DFT results

Task: estimate the r²SCAN result for Ti2WZn (Fm-3m).
Answer: volume per atom 15.5 A^3/atom

Task: estimate the r2SCAN+rVV10 shifted to the HSE06 gap result for C7H4AgNO5 (#14).
Answer: long-wavelength refractive index 1.92, high-frequency relative permittivity 3.67, 589 nm refractive index 2.00, birefringence Δn at long wavelengths 0.466, Δn(589 nm) 0.554 and Abbe number Vd 13

Q: What does r²SCAN give for ScCo12B6 (#166)?
A: The resistivity–mean free path product along the worst axis is 15.8 ×10⁻¹⁶ Ω m² and the transport spin polarisation is 51 %.

Task: estimate the r²SCAN result for Mg2Ir3Si (Cmmm).
Answer: average interband ε₂ between 800 and 2500 nm 18